Simulation summary

compound, space group, system, method, remark, result
an isolated pair of neutral Mo and Pt atoms, -, "lowest electronic state found, relative to the separate atoms", scalar-relativistic LDA, "not checked against measurements; lacks spin-orbit coupling, which matters here", two-body interaction energy at 1.8 Å separation -0.901 eV; two-body interaction energy at 2 Å separation -4.066 eV; two-body interaction energy at 2.2 Å separation -4.749 eV
reaction Ru(Me-amd)2(CO)2(g) → Ru(s) + 1/2 C2H4(g) + 4 HCN(g) + 2 CO(g) + 3 CH4(g), -, "Me-amd: N,N'-dimethylacetamidinate", ωB97M-V with measured sublimation enthalpies, this method missed its lab check, reaction enthalpy at 298 K 3.79 eV
coincidence interface of B20 CoSi(001) with Ru(0001), -, "commensurate 5:15 supercell, rotated 11.6°, with Ru strained 2.5%/-1.4%", GGA-PBEsol, the same calculation in r2SCAN missed its lab check; an idealized interface; the interface was relaxed in a higher electronic state; its electronic or magnetic state is unsure, work of adhesion 4.02 J m-2
"P21/c HfO2 with 6.25% of the cations replaced by In, charge-balanced by O vacancies at 1.56% site concentration", -, "zero pressure, one Hf30In2O63 SQS", r²SCAN, not checked against measurements, shortest cell edge in the pseudocubic setting 5.127 Å; intermediate pseudocubic lattice parameter 5.180 Å; longest pseudocubic lattice parameter 5.305 Å
the reaction Ti(NH)Cl2* → Ti(HCl)NCl* on N/Ti-terminated TiN(100), -, -, RPBE//rev-vdW-DF2, this method puts whole depositions too far uphill, ΔrE for separately adsorbed species 2.72 eV
monoclinic indium gallium zinc oxide, "P2/m, No. 10", "Hf_In–Al_Ga, row-type Ga/Zn order, net charge +1, at the In position surrounded by 6 O between 2.17 and 2.23 Å away", r²SCAN, such values missed their lab check, initial-state O 1s core-level binding energy shift relative to the pristine crystal for an atom 3.9 Å from the defect center 0.18 eV; O 1s binding-energy shift from the defect-free crystal in the initial-state approximation (average of 2 atoms 4.3 Å from the defect center) 0.69 eV; initial-state O 1s core-level binding energy shift relative to the pristine crystal for an atom 5.9 Å from the defect center 0.54 eV
polar orthorhombic (Pca21) ZrO2 with Ce on 6.25% of the cation sites, -, "(111) film at -1% biaxial strain, one quasi-random Zr30Ce2O64 cell, uniform polarization reversal with oxygen crossing the cation planes, through Pbcm", LDA, not checked against measurements, "energy barrier to polarisation reversal, ΔEb 128.0 meV per formula unit; reaction energy of polarization switching, E_final − E_initial, without dopant rearrangement 2.7 meV per formula unit; half of the polarisation reversal 2P_s along the c-axis 67.3 μC/cm²"
non-crystalline In-Zn oxide of metal composition In:Zn = 1:3, -, "Zn atom (bonded to 5 O; 3.17 Å from the defect) at an O vacancy holding one H (charge +1; as H on metal; the missing O was bonded to 2 In and 2 Zn; nearest metals In at 2.1 Å, Zn at 2.2 Å, In at 2.5 Å, Zn at 2.7 Å and Zn at 2.7 Å)", r²SCAN, such values missed their lab check; a learned potential made the glass, zinc-67 quadrupolar coupling C_Q 21.8 MHz; electric field gradient asymmetry parameter 0.09
H-covered Si(001)-2×1, -, "reaction PH3(g) + H* → PH2* + H2(g) (exchange with a surface group; the two bonds swap partners) at a surface Si atom, 2.36 nm² cell", transition-state theory on rev-vdW-DF2//r2SCAN+rVV10, not checked against measurements, "lg(r/s⁻¹) per free surface site, gas → TS, 1 Torr, 400 °C -10.9; lg(r/s⁻¹) per free surface site, gas → TS, 1 Torr, 600 °C -7.6; lg(r/s⁻¹) per free surface site, gas → TS, 1 Torr, 800 °C -5.6; lg(r/s⁻¹) per free surface site, gas → TS, 1 Torr, 1000 °C -4.1"
ionizing collision of an electron with a free SiH2(CO) molecule producing SiH(CO) + H⁺ + 2e, -, -, CCSD(T)//ωB97X-D3(BJ), not checked against measurements, thermochemical onset at 0 K 16.61 eV
dissociation step *Hf(NH2)Cl3 → *HfCl3 + *NH2 on the (100) facet of HfN terminated by both Hf and N, -, -, harmonic transition-state theory on rev-vdW-DF2, this method missed its lab check on barriers; the program warned about an electronic state, log10 of the forward rate constant in s⁻¹ at 200 °C -3.3; log10 of the forward rate constant in s⁻¹ at 300 °C -0.4; log10 of the forward rate constant in s⁻¹ at 400 °C 1.6; log10 of the backward rate constant in site⁻¹ s⁻¹ at 300 °C and unit coverages 11.7
amorphous Al2O3 with 7.2 OH per nm², -, "reaction [C5H7O2]* + MoOCl4 → Cl* + [C5H7O2]MoOCl3* at a full inhibitor layer of acetylacetone (enol) (bound by Hacac + OH* → C5H7O2* + H2O; 3.6 per nm²), 1.11 nm² cell, gas at 10 Pa", transition-state theory on rev-vdW-DF2//r2SCAN+rVV10, "not checked against measurements; a higher saddle may lie on the way; a product has no bond to the surface, and might desorb; an unconfirmed saddle; one patch of a glass that a learned potential made; the adsorbed precursor is ionized, so this holds only at about one per cell; the slab has a lower form; with estimated vibrations", "log10 of the net rate per site in s⁻¹ at 250 °C, ignoring competing reactions -23.9; log10 of the net rate per site in s⁻¹ at 400 °C, ignoring competing reactions -18.7; log10 of the net rate per site in s⁻¹ at 550 °C, ignoring competing reactions -15.4"
AbA-CaC stacking configuration of an R-type MoSe2-on-WSe2 bilayer, -, "sites bottom → top, anions uppercase, strained to one lattice, vertical D-field applied and quoted as D/ε_0, + = up, ions fixed", LDA, not checked against measurements, energy difference ΔE with respect to the AbA BcB stacking order at 2 V/nm 0.36 meV per unit cell
H interstitial in amorphous Ga-Zn-O (Ga:Zn = 1:1), -, "sample #4 (162 atoms), Fermi level at the CBM, relative to ½H2", r²SCAN, a learned potential made the glass; not checked against measurements; includes a lasting rearrangement of the glass, formation energy E_f at the most favorable site for OH with two neighboring trapped electrons at charge -1 0.38 eV
"amorphous SiO2 after drying, with exposed, strained Si and a free OH coverage of 1.4 per nm²", -, "reaction O-H* + HfCl4 → O-HfCl3* + HCl at a full inhibitor layer of butanethiol (bound by BuSH → C4H9S* + H*; 0.7 per nm²), 1.45 nm² surface unit cell, gas-phase pressure of 10 Pa", transition-state theory on HSE06-D3(BJ)//r2SCAN+rVV10, not checked against measurements; one patch of a glass that a learned potential made; the slab has a lower form; with estimated vibrations, "log10 of the net rate per site in s⁻¹ at 150 °C, ignoring competing reactions 3.8; log10 of the net rate per site in s⁻¹ at 250 °C, ignoring competing reactions 3.2; log10 of the net rate per site in s⁻¹ at 350 °C, ignoring competing reactions 2.6"
"free-standing HfO2 slab (parent phase: tetragonal P42/nmc, orientation: (112), cation layers: 8)", -, "hkl for a 3.6 × 3.6 × 5.2 Å cell, 1 O_ads (peroxo) per 36 Å² cell per side", one-shot HSE06 on r2SCAN+rVV10 orbitals and geometries, not checked against measurements, "surface energy σ (mean of both faces, relative to the crystal and free O2 at 0 K) 1.46 J m-2; excess energy over the bulk monoclinic (P21/c) polymorph and free O2 molecules at 0 K 568.8 meV per cation; energy of the parent bulk crystal relative to the bulk monoclinic (P21/c) phase 155.5 meV per cation; ΔE per O added as peroxide (from bare film + O2, ΔE < 0 favourable) -0.536 eV; ionization energy shift with respect to the bare film (referenced to the bulk band edge, average of both faces) 1.83 eV"